Computed values

orthorhombic Be1 K2 Se4 Si1 (Fddd) by HSE06 → calculated smallest direct gap 3.28 eV, calculated band-gap energy (incl. SOC) 3.09 eV